Within r²SCAN on HSE06 geometries, Ge on Si's site next to interstitial Fe in diamond cubic Si [Fd-3m] (charge +1, spin 3/2, about Cs symmetry, nucleus: Si with 4 Si at 2.33 to 2.35 Å, 4.8 Å from the atom with the most spin) (remark: the isotropic part lacks core polarization) is found to have an A_iso(²⁹Si) of -6.43 MHz and a ²⁹Si anisotropic HFCC A_aniso (A∥ = A_iso + 2A_aniso) of -1.75 MHz.
Pt on Si's site in beta-Si3N4 [P63/m] (charge +1, spin 1/2, about Cs symmetry, nucleus: Si with 4 N at 1.71 to 1.74 Å, 3.15 Å from the atom with the most spin) was studied in PBEsol on HSE06 geometries (remark: the isotropic part lacks core polarization), where its A_iso(²⁹Si) equals -7.70 MHz and its ²⁹Si anisotropic HFCC A_aniso (A∥ = A_iso + 2A_aniso) equals -1.43 MHz.